First-principles data

Formula & Case & Method & Remark & Result \\
\hline
In-Ga-Zn oxide (amorphous, 2:1:1 metal atomic ratio) & In atom (with a share of the trapped electrons; neighbours O at 2.13, 2.19, 2.20, 2.27 and 2.37 Å; nearest metal In at 2.87 Å; 1.84 Å from the defect) at an O vacancy with one H 2.6 Å away (charge -1; as H on metal; the missing O was bonded to 3 In; the metals nearest to the vacant site are In at 1.7 Å, In at 1.8 Å, In at 2.3 Å, In at 3.1 Å and Ga at 3.4 Å) & HSE06 ΔSCF on r2SCAN geometries & not checked against measurements; a learned potential made the glass; it may ionize in a larger cell; metals trap two of the electrons, and in HSE06 such forms are almost never as stable as charge +1; without the cell's charged background, about 0.2 eV higher per unit of positive charge & indium 3d core-level binding energy minus its mean value in the film without defects -0.73 eV \\
α-quartz SiO$_{2}$(0001) slab at a geminal hydroxyl coverage of 9.7 OH/nm² & etch step (*O)SiCl3 + HCl(g) + H2O(g) → *OH + H2O(g) + SiCl4(g) (HCl breaking the last Si-O back bond, with H2O as the proton's relay; once the site has reacted with 1 HCl), 1.44 nm² surface cell & rev-vdW-DF2//r2SCAN+rVV10 & not checked against measurements; a proton is already shared or passed in the adsorbed state & energy change on co-adsorbing the two unreacted molecules (negative means bound) -1.10 eV \\
gallium monoarsenide (GaAs) & O–Ga complex ($\mathrm{O_{As}}$–$\mathrm{Ga_{As}}$), charge 0, spin 1/2, about C1 symmetry, nucleus: Ga with 1 Ga at 2.37 Å and 3 As at 2.46 to 2.48 Å, 2.37 Å from the atom with the most spin & HSE & - & net unpaired spin inside the atomic Voronoi polyhedron 0.002 electrons; atomic s spin population ρ$_{s}$ (PAW sphere) -0.004 electrons; p-projected spin magnetization within the atom's PAW sphere -0.005 electrons; d contribution to the site's PAW-sphere spin magnetisation 0.005 electrons \\
dissociation of adsorbed AlCl3 into adsorbed AlCl2 and Cl on PF3-precovered Al/Ir-terminated IrAl(110) (2.9 PF3/nm²) & A = 1.02 nm² & optB88-vdW//rev-vdW-DF2 & the same calculation in rev-vdW-DF2 missed its lab check on clean surfaces' barriers & reaction barrier measured from the adsorbed reactant 0.38 eV; E$_{TS}$ relative to the gas-phase reactant -1.78 eV \\